At the r2SCAN meta-GGA level, VCr3B2 (Fmm2) (+0.8% [001] uniaxial strain) shows a longest center-to-vertex distance in the B coordination polyhedron of 2.212 Å and an average strain perpendicular to the loading direction of -0.196 %.